Simulation summary

| Crystal | Symmetry | Theory | Result |
|---|---|---|---|
| Rb2Au2ZnAs2 | C2/m | r²SCAN | ρ 5.37 g cm⁻³; cohesive energy (E_coh) 2.72 eV/atom |
| LaY2O3Br3 | Pmmn | r²SCAN | ρ 5.12 g cm⁻³; cohesive energy (E_coh) 5.98 eV/atom |
| NaCrCl3 | Cc | r²SCAN+rVV10 | ρ 2.73 g cm⁻³; signed distance to the hull of all other phases (positive above) 30 meV/atom; cohesive energy (E_coh) 3.46 eV/atom |
| Ba2(OH)4·3H2O | Pm | r²SCAN+rVV10 | ρ 3.52 g cm⁻³; signed distance to the hull of all other phases (positive above) 34 meV/atom; cohesive energy (E_coh) 4.05 eV/atom |
| AgZr3Te6 | R-3 | r²SCAN+rVV10 | ρ 6.58 g cm⁻³; signed distance to the hull of all other phases (positive above) 30 meV/atom; cohesive energy (E_coh) 4.53 eV/atom; DOS(EF) 0.36 per eV per atom |
| HoHBr2 | P63/mmc | rev-vdW-DF2 | ρ 6.25 g cm⁻³; signed distance to the hull of all other phases (positive above) -61 meV/atom |
| BiAuS2 | C2/m | rev-vdW-DF2 | ρ 7.78 g cm⁻³ |
| BiCdO2I | P4mm | r²SCAN+D4 | ρ 6.98 g cm⁻³ |